DFT results

ordered NaBr0.5Cl0.5 [P4/mmm, no. 123], 3/3 SL by SCAN0 -> calculated band gap 6.8 eV
GaAl2P3 [P3m1, no. 156], -1.2% (0001) biaxial strain by hybrid DFT (HSE06) -> calculated band gap 2.2 eV
Zr3Pt4P4 [I-42m, no. 121] by HISS -> calculated band gap 1.6 eV
VCrIr3Ni3 [P-6m2] by DFT (PBEsol) -> calculated band gap 0.0 eV
MgLi2SiTe4 [I-42m, no. 121], [100] axis strained uniaxially by +2% by r2SCAN0 -> calculated band gap 3.1 eV
Cs2CaI4 [I4/mmm], +0.8% biaxial strain in the (001) plane by DD-r2SCANH -> calculated band gap 6.3 eV
Cd4S2SeTe [I-42m, no. 121] by hybrid DFT (HSE06) -> calculated band gap 1.6 eV
Hf2N2Se [P-3m1, no. 164] by DFT (PBEsol) -> calculated band gap 0.5 eV